Simulation summary

Q: What does r2SCAN meta-GGA give for the V_Ti–Cl complex in hexagonal Ti2AlC (space group P63/mmc) (Cl–Ti coordination number 3, V_Ti rearranged to V_Al + Al_Ti) (remark: rough, from a coarse k-mesh)?
A: The defect relaxation volume is 0.2 Å3.

Task: estimate the r2SCAN meta-GGA result for O trapped at a vacancy of Si in NbSi2 (space group P6222) (O next to 1 Si) (remark: rough, from a coarse k-mesh).
Answer: defect relaxation volume 0.2 Å3